Calculated properties

low cristobalite (SiO2), (0 0 1) surface plane, t_film = 10.6 Å; PBE+D3(BJ); electron affinity (EA) 4.29 eV; vs experiment: SiO2 (phase not stated): electron affinity 0.9 eV